Simulation summary

With HSE, we obtain for the Vac_Al-Be_Al complex in wurtzite aluminum nitride (charge -1, spin 3/2, about Cs symmetry, nucleus: Be with 4 N at 1.76 to 1.83 Å, part of the defect, 1.76 Å from the atom with the most spin) (remark: a state with opposed spins is lower; the ground state is unsure) a smallest in absolute value of the three ⁹Be principal hyperfine couplings of 0.71 MHz, an intermediate-magnitude principal ⁹Be hyperfine value of 1.52 MHz and a largest in absolute value of the three ⁹Be principal hyperfine couplings of 1.97 MHz.